Computed values

We ran SCAN on BGa2As2Sb in P3m1 and found that its formation energy is -0.09 eV per atom.
When CuAu-type CuGaS2 is calculated with RPA@r²SCAN, the formation energy is -0.81 eV per atom.
We ran MS-B86bl on BaLaPt4 in F-43m and found that its formation energy is -0.89 eV per atom.
We ran DFT-PBEsol on CaTaP2 in R-3m and found that its formation energy is -0.96 eV per atom.
When RhSi2 in Fm-3m is calculated with PET-OMAD-S (machine-learned potential), the formation energy is -0.57 eV per atom.
When ZrZnSn in P6_3/mmc is calculated with MACE-MPA-0 (machine-learned potential) (remark: doubtful: it relaxed to a cell whose proportions differ from the given one's by over 8%), the formation energy is -0.27 eV per atom.
We ran MS-PBEl on Ba2HfOS3 in Immm and found that its formation energy is -2.34 eV per atom.
We ran hybrid DFT (HSE06) on TiRu2Ge in Fm-3m and found that its formation energy is -0.99 eV per atom.
When La6AlInC2 in Fm-3m is calculated with DFT (r2SCAN), the formation energy is -0.40 eV per atom.
When Cd2Ge2P3Sb in C2 is calculated with hybrid DFT (HSE06), the formation energy is -0.10 eV per atom.
We ran MS0 on SnSi2Ge3 in P3m1 and found that its formation energy is 0.10 eV per atom.
When NaCd2GaSe3S in Cm is calculated with rVV10 (remark: doubtful: it includes the strain energy of another functional's geometry), the formation energy is -0.75 eV per atom.